Calculated properties

Crystal & Symmetry & Case & Method & Remark & Result \\
\hline
aluminium antimonide (AlSb) & F-43m, no. 216 & gold on the aluminum sublattice at the Al-core 30° Shockley partial dislocation, Burgers vector 1/6⟨112⟩, line along ⟨110⟩, glide plane (111), core structure: glide set, with its core atoms paired along the line, one defect per 17.5 Å of line & dielectric-dependent r2SCAN hybrid on r2SCAN geometries & the same calculation in r2SCAN missed its lab check in Si & binding energy to the dislocation (positive if they attract, Fermi level at mid-gap, charge 0 at the core and -2 in the bulk) 0.85 eV \\
reaction Ir(MeCp)(cod)* → Ir(cyclo[CCH2CH2CHCHCH2CH2CH])(MeCp)* + H* on Ir(111) precovered with 5.6 CO per nm² & - & 1.61 nm² cell, cod: 1,5-cyclooctadiene & harmonic transition-state theory on optB88-vdW//rev-vdW-DF2 & the same calculation in rev-vdW-DF2 missed its lab check on clean surfaces' barriers; may be too fast, as any rise to the separated fragments isn't counted & log10 of the forward rate constant in s⁻¹ (200 °C) 7.2; log10 of the forward rate constant in s⁻¹ (300 °C) 8.3; log10 of the forward rate constant in s⁻¹ (400 °C) 9.0 \\
isolated Ag adatom on Mo(110) with a 0.5 ML (2×1) overlayer of O occupying threefold hollow sites & - & unreacted with the surface & r2SCAN+rVV10 & this method missed its lab check & binding energy against the free atom (positive if bound) 2.39 eV \\
Ga dangling bond (backed by three N) with added NH2 near the interface of HfO2 on GaN(0001) & - & 0.7 Å into the GaN from interface 1, the Ga face, (0001), of GaN against HfO2 & hybrid DFT (HSE06) & one site in one model; its depth differs with its charge & net spin moment (charge state +1) 1 μB; largest Hirshfeld spin of one atom, on N (charge state +1) 0.71 μB \\
o-HfO$_{2}$ (Pca2_1) anion-doped with S on 1.56% of the anion sublattice & - & stress-free, Hf32O63S cell & DFT (LDA) & - & mean static permittivity (at fixed strain) 21.5; static permittivity along the long axis a (at fixed strain) 19.4; static permittivity along b (at fixed strain) 23.8; static permittivity along the polar axis c (at fixed strain) 21.2 \\
β-Si3N4(0001) with 6.0 F and 6.0 NH per nm² & - & etch step (*N)2(*NH)SiF + H2O(g) → (*N)(*NH)SiF(OH) + *NH (H2O breaking the Si-N back bond (to *N)), 1.50 nm² cell & r2SCAN+rVV10 & charges from the smooth valence density & total Bader charge of the atoms that came from the gas (with the products adsorbed) -0.33 e \\
fluorinated (-111)-oriented slab of monoclinic ZrO$_{2}$ with 18.0 × 10¹⁴ fluorine atoms per cm² & - & reaction Zr(CH3)4* → Zr vacancy + Zr(CH3)4(g) at a top Zr atom (originally bonded to 6 F; already out on the surface, 6.4 Å from its lattice site), in a rebuilt form of the surface, 1.33 nm² cell & RPBE//r2SCAN+rVV10 & not checked against measurements; the surface has many rebuilt forms, and lower ones may exist; the surface is metastable, as it has a lower form & desorption energy of the etch product -0.17 eV \\
Si(100)-(2×1), with one Br on each dimer atom & - & recoil ejection of SiBr from the surface, kick along the outward normal to the group SiBr as a whole, which has 3 Si-Si bonds to the surface and whose Si lies 2.10 Å below the highest atom, 1.18 nm² cell at 0 K, one trajectory after a recoil of 17.36 eV & r2SCAN molecular dynamics & - & rise of the SiBr (at 9.39 fs) 0.52 Å; rise of the SiBr (at 19.23 fs) 1.03 Å; rise of the SiBr (at 29.38 fs) 1.52 Å; rise of the SiBr (at 39.95 fs) 2.00 Å; rise of the SiBr (at 52.88 fs) 2.56 Å; rise of the SiBr (at 64.61 fs) 3.04 Å \\
periclase (magnesium monoxide) & - & Os-for-Mg substitution, charge +1, spin 1/2, about D4h symmetry, nucleus: Mg with 6 O at 2.07 to 2.13 Å, 3.02 Å from the atom with the most spin, mean of 4 alike & r2SCAN on HSE06 geometries & the isotropic part lacks core polarization & isotropic ²⁵Mg hyperfine coupling a -1.62 MHz; axial ²⁵Mg hyperfine coupling b (A∥ = a + 2b) -0.17 MHz \\
SiH$_{2}$CH$_{3}$ adsorbate on a CoSi(100) slab with Co/Si termination and 1.9 preadsorbed C5H5 per nm² & - & 1.56 nm² cell & r2SCAN+rVV10//rev-vdW-DF2 & the same calculation in rev-vdW-DF2 missed its lab check on clean surfaces; the slab's lower magnetic state isn't used; the clean surface's cell may differ in width & change in adsorption energy from the clean surface (positive if weaker) 0.00 eV \\
siloxane-reconstructed bare α-quartz SiO$_{2}$(0001) after addition of HF at 4.9 nm⁻² & - & recoil ejection of SiF2 from the surface, kick along the outward normal to the group SiF2 as a whole, which has 2 Si-O bonds to the surface and whose Si lies 1.34 Å below the highest atom, 1.44 nm² cell at 0 K & DFT (r2SCAN) & - & mean length of its Si-O bonds to the surface (before the kick) 1.60 Å; mean Si-F bond length within the group (before the kick) 1.58 Å; total Bader charge of the group (before the kick) 1.59 e; Bader charge of the kicked Si (before the kick) 3.26 e; mean Bader charge of the O bonded to it (before the kick) -1.61 e \\
amorphous In-Zn oxide (In:Zn = 1:5) & - & O atom (bonded to 2 In and 2 Zn; 3.27 Å from the defect) at an O vacancy holding one H (charge -1; as H on metal; the missing O was bonded to 4 Zn; nearest metals Zn at 1.7 Å, Zn at 1.8 Å, Zn at 1.9 Å, Zn at 2.1 Å and Zn at 3.2 Å) & DFT (r2SCAN) & not checked against measurements; a learned potential made the glass; it may ionize in a larger cell; metals trap two of the electrons, and in HSE06 such forms are almost never as stable as charge +1; without the cell's charged background, about 0.2 eV higher per unit of positive charge; with the core hole its sign may differ & initial-state O 1s binding-energy shift (relative to its element's mean in the defect-free film) 0.06 eV; initial-state O 1s binding-energy shift (relative to the same atom without the defect) -0.12 eV \\
gaseous Zr(NH2)(NMe2) & - & name: amido(dimethylamido)zirconium & G0W0@ωB97X-D3(BJ)//ωB97X-D3(BJ) & not checked against measurements; a ground state's spin is unsure; spin-contaminated & binding energy of occupied level 1 (counted from the highest, with levels of like energy grouped) 5.8 eV; binding energy of occupied level 2 (counted from the highest, with levels of like energy grouped) 5.8 eV; binding energy of occupied level 3 (counted from the highest, with levels of like energy grouped) 8.6 eV; binding energy of occupied level 4 (counted from the highest, with levels of like energy grouped) 9.6 eV; binding energy of occupied level 5 (counted from the highest, with levels of like energy grouped) 11.2 eV; binding energy of occupied level 6 (counted from the highest, with levels of like energy grouped) 12.6 eV \\
α-aluminium oxide & R-3c, no. 167 & Ag-for-Al substitution, net spin 1 μB at charge +1 and 2 μB at charge 0 & HISS & such values missed their lab check & vertical emission energy if radiative (electron capture at charge +1) 6.49 eV; vertical photoionization energy (electron release from charge 0) 8.91 eV; vertical emission energy if radiative (hole capture at charge 0) 0.54 eV; vertical photoionization energy (hole release from charge +1) 2.95 eV \\
rhodium monosilicide (RhSi) & Pnma, no. 62 & interstitial He (He$_{i}$) diffusion, on the way He takes a site of Si and pushes that atom out, at the highest saddle for diffusion along [010], He next to 4 Si and 5 Rh, host Si displaced off the lattice sites & DFT (r2SCAN) & - & Bader charge of He -0.12 e; Bader volume of He 4.1 Å³ \\
amorphous gallium zinc oxide with an atomic Ga:Zn ratio of 2:1 & - & O atom (neighbours Ga at 1.80 Å (which has 4 O), Ga at 1.89 Å (3 O), Zn at 1.93 Å (4 O); 2.68 Å from the defect) at interstitial H (charge -1; as H on metal; nearest metals Ga at 1.6 Å, Ga at 3.3 Å, Ga at 3.4 Å, Ga at 3.5 Å and Ga at 3.5 Å) & DFT (r2SCAN) & not checked against measurements; a learned potential made the glass; usually not the lowest form at this charge; without the cell's charged background, about 0.2 eV higher per unit of positive charge; with the core hole its sign may differ & initial-state O 1s binding-energy shift (relative to its element's mean in the defect-free film) 0.03 eV; initial-state O 1s binding-energy shift (relative to the same atom without the defect) -0.67 eV \\
Rh(111) (clean) & - & band of the C-C stretch of CH bonded to two C and Rh (mixed with the skeletal bend at Rh bonded to two C and 9 Rh; the 2nd highest in wavenumber of 3 such; one mode per cell) at the reacting site after the step RuCp2 → Ru(C5H5)* + C5H5*, 1.0 nm² cell & rev-vdW-DF2 & such values missed their lab check in r2SCAN+rVV10; the product may have lower forms & harmonic wavenumber 971 cm-1 \\
Mn_3 supported on bare W$_{2}$N(001) with the tetragonal β-Mo$_{2}$N structure & - & lowest form found, including any reaction with the surface & RPBE & the same calculation in r2SCAN+rVV10 missed its lab check; it reacts with the surface, and a lower structure may well be missing; the surface is metastable, as it has a lower form & binding energy per atom against isolated adatoms (positive if bound) 0.11 eV; binding energy per atom against free atoms (positive if bound) 3.52 eV \\
monoclinic zirconium oxide & P2$_{1}$/c, no. 14 & Ag-for-Zr substitution, net spin 1 μB at charge 0 and 0 μB at charge -1 & DD-r2SCAN & one charge is never the lowest (negative U); the same atoms are lower as another defect; such values missed their lab check & emission width at 0 K (electron capture at charge 0) 0.61 eV \\
zinc-blende ZnTe & - & H–vacancy complex (H$_{i}$–V$_{Te}$), charge +1, C2v symmetry, local vibrational mode: the 3rd highest of 4 found about its light atoms, a bend or wag of H across its bonds to Zn and Zn & DFT (r2SCAN) & - & isotope shift of the harmonic wavenumber (D in place of the defect's H) -177.7 cm-1; harmonic H/D wavenumber ratio (D in place of the defect's H) 1.410 \\
zircon-type ZrSiO$_{4}$ & - & Y–Al complex (Y$_{Zr}$–Al$_{Si}$), charge -1, spin 1/2, about Cs symmetry, nucleus: Si with 4 O at 1.62 to 1.63 Å, 3.41 Å from the atom with the most spin & DD-PBE0 on HSE06 geometries & the isotropic part lacks core polarization & isotropic ²⁹Si hyperfine coupling a 0.69 MHz; axial ²⁹Si hyperfine coupling b (A∥ = a + 2b) -0.31 MHz \\
Al$_{2}$O$_{3}$ layer on the (001) surface of silicon & - & interstitial H (charge +1; 7.8 Å into the Si from the interface; nearest its centre are H at 0.0 Å, Si at 1.6 Å and Si at 1.6 Å) in a stack & PBEsol on HSE06 geometries & atoms' shifts narrowly missed their lab check; one small model of the interface & initial-state Si 2p binding-energy shift caused by the defect (mean over 2 atoms 1.6 Å from the defect's centre) 0.94 eV; initial-state Si 2p binding-energy shift caused by the defect (mean over 2 atoms 3.0 Å from the defect's centre) 0.37 eV; initial-state Si 2p binding-energy shift caused by the defect (mean over 4 atoms 3.1 Å from the defect's centre) 0.38 eV; initial-state Si 2p binding-energy shift caused by the defect (one atom 3.8 Å from the defect's centre) 0.34 eV; initial-state Si 2p binding-energy shift caused by the defect (one atom 3.9 Å from the defect's centre) 0.33 eV; initial-state Si 2p binding-energy shift caused by the defect (mean over 4 atoms 4.0 Å from the defect's centre) 0.32 eV \\
amorphous Al$_{2}$O$_{3}$ on an amorphous SiO$_{2}$ substrate & - & O atom (bonded to 2 Si at 1.59 to 1.62 Å with an angle of 143°; 3.4 Å from the defect's centre; 1.0 Å into the amorphous SiO2 from the interface) at interstitial H (charge +1; 2.3 Å into the amorphous SiO2 from the interface) in a stack & PBEsol ΔSCF on HSE06 geometries & atoms' shifts narrowly missed their lab check; one small model of the interface; includes a wider rearrangement of the stack; includes this model's interface dipole & core-level O 1s binding-energy shift (relative to the mean line inside the amorphous Al2O3 without the defect) 1.00 eV; initial-state part of the O 1s shift (relative to the mean line inside the amorphous Al2O3 without the defect) 0.44 eV; final-state (screening) part of the O 1s shift (relative to the mean line inside the amorphous Al2O3 without the defect) 0.56 eV \\
amorphous Ga-Zn oxide (Ga:Zn = 1:1) & - & Ga atom (bonded to 4 O; 3.18 Å from the defect) at an O vacancy holding one H (charge -1; as H on metal; the missing O was bonded to 1 Ga and 3 Zn; nearest metals Zn at 1.7 Å, Zn at 1.9 Å, Ga at 2.2 Å, Zn at 2.6 Å and Ga at 3.2 Å) & DFT (r2SCAN) & such values missed their lab check; a learned potential made the glass; metals trap two of the electrons & quadrupole coupling C_Q of ⁷¹Ga 8.0 MHz; field-gradient asymmetry η 0.79 \\